When SrIn<sub>7</sub> (Fm-3m, #225) is calculated with r2SCAN, the volume is 27.4 A^3/atom.
When SnWF<sub>6</sub> (C2/c, #15) is calculated with r2SCAN+U, the volume is 15.7 A^3/atom.
We ran r2SCAN on La<sub>4</sub>CeN<sub>5</sub> (I4, #79) and found that its volume is 18.0 A^3/atom.
When TaAlB<sub>4</sub> (P6/mmm, #191) is calculated with r2SCAN, the volume is 8.8 A^3/atom.